zinc blende GaP, Rh dopant on a Ga site, net spin 3 μB at charge -1 and 2 μB at charge -2 / HISS / mass-weighted displacement ΔQ between charge states -1 and -2: 2.28 amu^½ Å / maximum atomic displacement between charge states -1 and -2: 0.13 Å